PET-OMAD-S (machine-learned potential) run on orthorhombic ScSbO4 in Cmmm, orthorhombic finished: VRH shear modulus G = 79.87 GPa, aggregate Young's modulus Y (VRH) = 208.3 GPa, Poisson's ratio (Voigt–Reuss–Hill average) = 0.304, polycrystalline longitudinal sound velocity = 7.267 km s⁻¹, polycrystalline transverse sound velocity = 3.858 km s⁻¹, Debye temperature from elastic constants = 562.3 K
PET-MAD-S 1.6 (machine-learned potential) run on tetragonal ScAgSiSe4 in I-4, tetragonal finished: VRH shear modulus G = 11.70 GPa, aggregate Young's modulus Y (VRH) = 31.14 GPa, elastic stiffness coefficient c11 = 42.07 GPa, elastic stiffness coefficient c12 = 30.18 GPa, elastic stiffness coefficient c13 = 24.02 GPa, elastic stiffness coefficient c33 = 38.06 GPa
GGA-PBEsol run on MgCdSeS in P1 finished: VRH shear modulus G = 15.51 GPa, aggregate Young's modulus Y (VRH) = 42.29 GPa, ω_max(Γ) of the simulation cell = 351.3 cm-1, mixing enthalpy with respect to P1 MgCdS2 and P1 MgCdSe2 = -3.453 meV/atom, Poisson's ratio (Voigt–Reuss–Hill average) = 0.363, polycrystalline longitudinal sound velocity = 4.150 km s⁻¹
PET-MAD-S 1.6+D3(BJ) (machine-learned potential) run on hexagonal SnGaK in P63/mmc, hexagonal finished: VRH shear modulus G = 19.53 GPa, aggregate Young's modulus Y (VRH) = 47.04 GPa, elastic stiffness coefficient c11 = 86.06 GPa, elastic stiffness coefficient c12 = 26.75 GPa, elastic stiffness coefficient c13 = 8.04 GPa, elastic stiffness coefficient c33 = 26.45 GPa
GFN1-xTB (tight binding) run on tetragonal Ga5As4Sb in I-4m2, tetragonal finished: VRH shear modulus G = 26.10 GPa, aggregate Young's modulus Y (VRH) = 67.79 GPa, elastic stiffness coefficient c11 = 95.08 GPa, elastic stiffness coefficient c12 = 29.54 GPa, elastic stiffness coefficient c13 = 43.50 GPa, elastic stiffness coefficient c33 = 82.01 GPa
SevenNet-0 (machine-learned potential) run on monoclinic CdZnP4 in Pc, monoclinic finished: VRH shear modulus G = 14.11 GPa, aggregate Young's modulus Y (VRH) = 38.54 GPa, ω_max(Γ) of the simulation cell = 363.6 cm-1, mixing enthalpy with respect to Pna21 CdP2 and Pna21 ZnP2 = 6.508 meV/atom, Poisson's ratio (Voigt–Reuss–Hill average) = 0.365, polycrystalline longitudinal sound velocity = 4.188 km s⁻¹
PET-OMAD-S (machine-learned potential) run on rock-salt ZnO in Fm-3m, cubic finished: VRH shear modulus G = 71.32 GPa, aggregate Young's modulus Y (VRH) = 188.0 GPa, elastic stiffness coefficient c11 = 238.9 GPa, elastic stiffness coefficient c12 = 138.3 GPa, elastic stiffness coefficient c44 = 90.15 GPa, ω_max(Γ) of the simulation cell = 456.0 cm-1; vs measured: ZnO (P63mc): Young's modulus 123 GPa (298 K, isotropic average from single-crystal elastic constants); ZnO (zincite, P63mc): shear modulus 46.3 GPa (298 K, isotropic average, constant electric field)
PET-OMat-S (machine-learned potential) run on TiZnSb in P4/nmm finished: VRH shear modulus G = 28.52 GPa, aggregate Young's modulus Y (VRH) = 75.91 GPa, elastic stiffness coefficient c11 = 105.9 GPa, elastic stiffness coefficient c12 = 67.70 GPa, elastic stiffness coefficient c13 = 57.87 GPa, elastic stiffness coefficient c33 = 97.31 GPa